Simulation summary

Q: What does DFT-r2SCAN give for La2CuSn3 in Cm?
A: The states at Fermi level with spin-orbit coupling is 0.60 per eV per atom.

Q: What does DFT-r2SCAN give for Pd3Bi2Sb2 in C2/m, monoclinic?
A: The states at Fermi level with spin-orbit coupling is 0.41 per eV per atom.

Q: What does DFT-r2SCAN give for Y2AuZn16 in R3m, rhombohedral?
A: The states at Fermi level with spin-orbit coupling is 0.26 per eV per atom.

Task: estimate the r2SCAN+rVV10 result for Ba2PdAg3Sb4 in P-4m2.
Answer: states at Fermi level with spin-orbit coupling 0.43 per eV per atom

Q: What does DFT-r2SCAN give for TlCu6S4 in I4/mmm, tetragonal?
A: The states at Fermi level with spin-orbit coupling is 0.42 per eV per atom.

Task: estimate the DFT-r2SCAN result for Hf2CoGa3 in Cm, monoclinic.
Answer: states at Fermi level with spin-orbit coupling 0.43 per eV per atom

Task: estimate the DFT-r2SCAN result for CaAu2P in Cm, monoclinic.
Answer: states at Fermi level with spin-orbit coupling 0.41 per eV per atom

Task: estimate the DFT-r2SCAN result for Ti6NiTe2 in P-62m, hexagonal.
Answer: states at Fermi level with spin-orbit coupling 0.69 per eV per atom

Q: What does DFT-r2SCAN give for Pt12AuSb3 in P4/mmm, tetragonal?
A: The states at Fermi level with spin-orbit coupling is 0.42 per eV per atom.

Task: estimate the DFT-r2SCAN result for CoRhSb2 in Pnnm.
Answer: states at Fermi level with spin-orbit coupling 0.50 per eV per atom

Q: What does DFT-r2SCAN give for RuPt8 in I4/mmm, tetragonal?
A: The states at Fermi level with spin-orbit coupling is 1.09 per eV per atom and the cohesive energy with spin-orbit coupling is 5.26 eV/atom.

Task: estimate the DFT-r2SCAN result for Sr3Pd2Au2Ge4 in Immm, orthorhombic.
Answer: states at Fermi level with spin-orbit coupling 0.48 per eV per atom